HSE06 gives sulfur replacing silicon at the sevenfold interface between CoSi$_2$(001) and Si(001) (1.69 × 10¹⁴ atoms per square centimeter) (remark: another sort of site lies lower; a lone dopant may differ; an idealized interface; the same calculation in r2SCAN failed its lab check) a Schottky barrier height change for electrons relative to the clean interface of -0.18 eV.

r²SCAN predicts that the InAs/GaSb(001) heterostructure with an interfacial Sb atom replaced by Bi (1.33 × 10¹⁴ atoms per square centimeter) has a segregation energy from bulk GaSb of 0.00 eV and a change in the band offsets of InAs relative to GaSb of 0.00 eV.

r2SCAN+rVV10 predicts that P6/mmm TaB2(0001) on Pbca HfO2(010) has a minimum interfacial distance of 2.02 angstrom.

r²SCAN gives crystalline MoTaN2 on amorphous Al2O3 (remark: a learned potential made the glass; this method failed its lab check) a gate electrode EWF of 5.122 eV.

r2SCAN+rVV10 with HSE06 band edges predicts that tetragonal NbP(101)/rhombohedral InF$_3$(01$\bar{1}$2) (remark: this method failed a lab check: a barrier's change between two metals on one substrate) has an n-SBH of 0.70 eV and a p-SBH of 5.74 eV.

r2SCAN+rVV10 gives P63/mmc MoS2(0001) on F-43m GaAs(110) a W$_{sep}$ of 0.26 J m⁻², a minimum interfacial distance of 3.42 angstrom and a dipole-induced potential shift at the interface of 0.15 eV.

HSE06 predicts that Ti in place of Ni at the interface of NiGe(101) on Ge(111) (1.79×10¹⁴ per cm²) (remark: a coarse k-mesh; an idealized interface; the same calculation in r2SCAN failed its lab check) has a Schottky barrier height change for electrons relative to the clean interface of 0.10 eV.

r2SCAN+rVV10 with HSE06 band edges gives a film of orthorhombic GeSe(001) on tetragonal AlInP$_2$(001) [zincblende (100)] a valence band offset (film relative to the substrate) of 0.31 eV and a conduction band offset (film relative to the substrate) of -0.54 eV.

r²SCAN gives Al in place of Si at the interface of TiSi(111) on Si(001) (1.12×10¹⁴ per cm²) (remark: an idealized interface; this method failed its lab check) a Schottky barrier height change for electrons relative to the clean interface of 0.03 eV.

r2SCAN with HSE06 band edges gives the ScPt$_3$/AlGaSb$_2$(110) interface (remark: this method failed its lab check) an n-SBH of 0.45 eV and a p-SBH of 0.39 eV.

r²SCAN gives H as an interstitial at the interface of Si0.75Ge0.25 on Si(110) (1.19×10¹⁴ per cm²) (remark: the alloy is an ordered stand-in) an interstitial energy in the silicon interior with respect to the main interface site of 0.00 eV, an energy change on moving from the main interface site to an interstitial site in the interface of 0.00 eV and an energy difference, bulk interstitial in Si$_{0.75}$Ge$_{0.25}$ minus principal interface site of 0.02 eV.

r2SCAN+rVV10 with HSE06 band edges predicts that P4/mbm Hf3Si2(110) on F-43m AlAs(110) (remark: this method failed a lab check: a barrier's change between two metals on one substrate) has an n-SBH of 0.73 eV and a p-SBH of 1.25 eV.

HSE06 with r2SCAN's spin-orbit shift gives monolayer GeS stacked on monolayer PdS$_2$ a computed band gap of the bottom layer of 2.214 eV and a computed band gap of the top layer of 2.380 eV.

r2SCAN+rVV10 gives rhombohedral Ni$_3$Se$_2$(10$\bar{1}$1)/rhombohedral Ba$_2$PCl(10$\bar{1}$4) (remark: this method failed a lab check: work of separation) a W$_{sep}$ of 1.01 J m⁻².

HSE06+SOC predicts that Ge/MgS0.875Se0.125 on Ge(110) (remark: this method failed a lab check: barrier for electrons) has a conduction band offset (second layer relative to the first layer) of 0.473 eV.

r2SCAN+rVV10 with HSE06 band edges predicts that P-3m1 CaMg2Sb2(0001) on P63/mmc BaAgSb(11-20) has a valence band offset (film relative to the substrate) of -0.60 eV and a conduction band offset (film relative to the substrate) of 0.22 eV.

r2SCAN+rVV10 gives Co(0001) on ZrSiO4(100) (zircon structure) a vertical distance across the interface of 1.83 angstrom.

r2SCAN+rVV10 predicts that the Mg-terminated KMgF$_3$(001) (cubic perovskite type)/Sc(0001) interface has a vertical distance across the interface of 2.36 angstrom.

r2SCAN with HSE06 band edges predicts that the Tb/InGaP$_2$(001) interface (remark: this method failed a lab check: a barrier's change between two contacts on one III–V crystal; this method failed a lab check: a barrier's change between two nitrides or other such compounds on Si or Ge; 4f levels left out) has an n-SBH of 0.70 eV and a p-SBH of 1.04 eV.

r2SCAN+rVV10 predicts that trigonal GeO$_2$(10$\bar{1}$1)/zinc-blende ZnTe(110) has a W$_{sep}$ of 0.43 J m⁻², a minimum interfacial distance of 1.86 angstrom and a dipole-induced potential shift at the interface of 1.40 eV.

r2SCAN+rVV10 with HSE06 band edges predicts that MAX-phase Zr$_2$InN(0001)/cubic Cu$_3$TaSe$_4$(110) (remark: this method failed a lab check: a barrier's change between two metals on one substrate) has an n-SBH of 0.79 eV and a p-SBH of 1.61 eV.

r2SCAN+rVV10 predicts that bcc Ta(110)/orthorhombic GeS(100) (remark: this method failed a lab check: work of separation) has a W$_{sep}$ of 3.23 J m⁻².

r²SCAN gives the ScGa$_2$/ZnO(0001) interface an interfacial energy of -2.24 J m⁻².

a dielectric-dependent hybrid+SOC gives the interface of β-Ga$_2$O$_3$ with β-Al$_{1.5}$In$_{0.5}$O$_3$ on a ($\bar{2}$01) β-Al$_{1.25}$In$_{0.5}$Ga$_{0.25}$O$_3$ substrate (remark: this method failed a lab check: barrier for holes) a valence band offset (first layer relative to the second layer) of 0.086 eV.

r2SCAN+rVV10 predicts that monoclinic Pt$_3$Si(10$\bar{1}$)/cubic CsH(110) has a minimum interfacial distance of 1.54 angstrom and a dipole-induced potential shift at the interface of 3.86 eV.

r2SCAN with HSE06 band edges gives the Rh/AlN(0001) interface (remark: this method failed its lab check) an n-SBH of 3.13 eV and a p-SBH of 2.48 eV.

r2SCAN+rVV10 with HSE06 band edges predicts that P-3m1 PtSe2(0001) on Cmc21 Ag2GeS3(010) (remark: this method failed a lab check: a barrier's change between two metals on one substrate) has an n-SBH of 0.93 eV and a p-SBH of 0.69 eV.

r2SCAN+rVV10 gives the La$_2$SiO$_5$($\bar{1}$01) (X1 oxyorthosilicate type)/CuZn(110) interface a vertical distance across the interface of 2.11 angstrom.

r2SCAN+rVV10 gives hexagonal Hf$_5$Al$_3$N(0001)/fergusonite PrNbO$_4$(22$\bar{1}$) a minimum interfacial distance of 1.96 angstrom and a dipole-induced potential shift at the interface of -0.07 eV.

r2SCAN with hybrid band edges gives GaN with an a-Lu$_{0.7}$Y$_{0.3}$O$_{1.29}$N$_{0.14}$ overlayer (remark: a learned potential made the glass) a valence band offset (hole barrier) of 0.019 eV.

r2SCAN+rVV10 predicts that I4/mmm La2O2Te(103) on Cmc21 BaZnF4(010) has a W$_{sep}$ of 0.58 J m⁻², a minimum interfacial distance of 2.59 angstrom and a dipole-induced potential shift at the interface of 0.52 eV.

r2SCAN+rVV10 with HSE06 band edges gives a film of tetragonal BaWO$_4$(001) on tetragonal InGaAs$_2$(001) [zincblende (100)] a valence band offset (film relative to the substrate) of -4.37 eV and a conduction band offset (film relative to the substrate) of 1.28 eV.